Calculated properties

We ran HSE06 with spin–orbit coupling on conduction-band electrons in Sr3Ca2Si2N6 (space group C2/c) and found that its thermoelectric power at 300 K and a carrier density of 1e+18 cm⁻³ is -388 μV K⁻¹, its thermoelectric power at 300 K and a carrier density of 1e+19 cm⁻³ is -199 μV K⁻¹ and its thermoelectric power at 300 K and a carrier density of 1e+20 cm⁻³ is -63 μV K⁻¹. We ran HSE06 with spin–orbit coupling on conduction-band electrons in rhombohedral LaGaO3 (space group R-3c) and found that its thermoelectric power at 300 K and a carrier density of 1e+18 cm⁻³ is -398 μV K⁻¹, its thermoelectric power at 300 K and a carrier density of 1e+19 cm⁻³ is -206 μV K⁻¹ and its thermoelectric power at 300 K and a carrier density of 1e+20 cm⁻³ is -66 μV K⁻¹. We ran HSE06 with spin–orbit coupling on holes in Dion–Jacobson perovskite RbSr2Nb3O10 and found that its thermoelectric power at 300 K and a carrier density of 1e+18 cm⁻³ is 758 μV K⁻¹, its thermoelectric power at 300 K and a carrier density of 1e+19 cm⁻³ is 560 μV K⁻¹, its thermoelectric power at 300 K and a carrier density of 1e+20 cm⁻³ is 362 μV K⁻¹ and its thermoelectric power at 300 K and a carrier density of 1e+21 cm⁻³ is 165 μV K⁻¹. We ran HSE06 with spin–orbit coupling on conduction-band electrons in N-Nb2O5 and found that its thermoelectric power at 300 K and a carrier density of 1e+18 cm⁻³ is -458 μV K⁻¹, its thermoelectric power at 300 K and a carrier density of 1e+19 cm⁻³ is -264 μV K⁻¹, its thermoelectric power at 300 K and a carrier density of 1e+20 cm⁻³ is -93 μV K⁻¹ and its thermoelectric power at 300 K and a carrier density of 1e+21 cm⁻³ is -15 μV K⁻¹. When holes in BaCa2BiAs (space group P4mm) is calculated with HSE06 with spin–orbit coupling, the thermoelectric power at 300 K and a carrier density of 1e+18 cm⁻³ is 509 μV K⁻¹, the thermoelectric power at 300 K and a carrier density of 1e+19 cm⁻³ is 313 μV K⁻¹, the thermoelectric power at 300 K and a carrier density of 1e+20 cm⁻³ is 136 μV K⁻¹ and the thermoelectric power at 300 K and a carrier density of 1e+21 cm⁻³ is 49 μV K⁻¹. When electrons in Ag2SiO3 (space group P212121) is calculated with HSE06 with spin–orbit coupling, the thermoelectric power at 300 K and a carrier density of 1e+18 cm⁻³ is -400 μV K⁻¹, the thermoelectric power at 300 K and a carrier density of 1e+19 cm⁻³ is -209 μV K⁻¹ and the thermoelectric power at 300 K and a carrier density of 1e+20 cm⁻³ is -66 μV K⁻¹. We ran HSE06 with spin–orbit coupling on holes in kesterite Cu2ZnGeTe4 and found that its thermoelectric power at 300 K and a carrier density of 1e+18 cm⁻³ is 415 μV K⁻¹, its thermoelectric power at 300 K and a carrier density of 1e+19 cm⁻³ is 224 μV K⁻¹, its thermoelectric power at 300 K and a carrier density of 1e+20 cm⁻³ is 80 μV K⁻¹ and its thermoelectric power at 300 K and a carrier density of 1e+21 cm⁻³ is 27 μV K⁻¹. We ran r2SCAN with spin–orbit coupling on holes in Li3VO4·8H2O (space group P1) (remark: The holes are so heavy that they may hop rather than move in bands, which the calculation assumes) and found that its thermoelectric power at 300 K and a carrier density of 1e+18 cm⁻³ is 788 μV K⁻¹, its thermoelectric power at 300 K and a carrier density of 1e+19 cm⁻³ is 590 μV K⁻¹, its thermoelectric power at 300 K and a carrier density of 1e+20 cm⁻³ is 392 μV K⁻¹ and its thermoelectric power at 300 K and a carrier density of 1e+21 cm⁻³ is 196 μV K⁻¹.